Simulation summary

* trigonal BaSr$_2$Hg$_3$ [P$\bar{3}$m1, no. 164]: r²SCAN (remark: doubtful: it includes the strain energy of another functional's geometry) energy of formation -0.57 eV/atom
* BaSr2Al3Si3H3 [R3]: optB88-vdW (remark: doubtful: it includes the strain energy of another functional's geometry) energy of formation -0.54 eV/atom